DFT results

With DFT-PBEsol, we obtain for NaSi (No. 221) a theoretical band gap of 0.00 eV.
Calculations on NbSi (No. 65) (using the ZrSi cell parameters) with DFT-PBEsol yield a theoretical band gap of 0.00 eV.
Calculations on HfSiO4 (No. 65) (under uniaxial strain of -1.5% in the [001] direction) with HSE06@PBE yield a theoretical band gap of 3.65 eV. In experiments on unstrained HfSiO4 (amorphous), the band gap is 6.0 eV.
With HSEsol, we obtain for ZrS2 (P42/nmc) a theoretical band gap of 1.54 eV. In experiments on ZrS2 (P-3m1), the band gap is 1.82 eV.
Calculations on Ga5In2N7 (No. 119) with DFT-PBE yield a theoretical band gap of 0.77 eV.
With HSE06@PBE, we obtain for AlGaInN3 (No. 156) (-1.5% (11-20) biaxial strain) a theoretical band gap of 2.39 eV.
Calculations on rhombohedral KNbO3 (R3m) with mBJ yield a theoretical band gap of 3.18 eV.
Calculations on TiPbO3 (No. 38) (-2% (001) biaxial strain) with GLLB-SC yield a theoretical band gap of 3.56 eV.